Computed values

r2SCAN meta-GGA gives Hf1 Pd1 Sb1 (P-62m, #189) (biaxially strained by +1% in the (0001) plane, cell otherwise fixed) a mean distance to the nearest neighbour of 2.740 Å, a shortest distance from Sb to its first shell of neighbours of 2.640 Å and a longest distance from Sb to its first shell of neighbours of 2.973 Å.
r2SCAN+D3(BJ) predicts that Hg3Bi2S2Cl8 (C2/m) (+1.6% biaxial strain in the (100) plane, other dimensions held) has a mean distance to the nearest neighbour of 2.594 Å, a shortest distance from Hg to its first shell of neighbours of 2.403 Å and a longest distance from Hg to its first shell of neighbours of 2.422 Å.